{"formula": "Rb2SBr4", "sg": "I4/mmm", "case": "+1.5% shear strain between [100] and [001]", "xc": "HSE", "calculated smallest direct gap [eV]": 3.180, "energy relative to the unstrained cell [meV/atom]": 0.146, "shear stress [GPa]": 0.075}
{"formula": "BaSrSn2Cl12", "sg": "R-3m", "xc": "HSE", "calculated smallest direct gap [eV]": 3.745}
{"formula": "Ba2HFBr2", "sg": "P-4m2", "xc": "r2SCANh", "calculated smallest direct gap [eV]": 4.947}
{"formula": "Mg4HgO5", "sg": "C2/m", "xc": "MVS", "calculated smallest direct gap [eV]": 3.067}
{"formula": "Mg3SSe2", "sg": "P3m1", "xc": "MVS", "calculated smallest direct gap [eV]": 3.930}
{"formula": "P", "sg": "R-3m", "xc": "TASK", "calculated smallest direct gap [eV]": 4.087, "observed": "P (black phosphorus, Cmce): band gap 0.31 eV (single crystal, direct, bulk)"}
{"formula": "Mg4CdZnS6", "sg": "P2/m", "xc": "HSE", "calculated smallest direct gap [eV]": 2.760, "hole mass (harmonic mean over directions) [m_e]": 0.772}
{"formula": "Na2SiMoN4", "sg": "I-4", "case": "+3% biaxial strain in the (001) plane", "xc": "HISS", "calculated smallest direct gap [eV]": 4.161}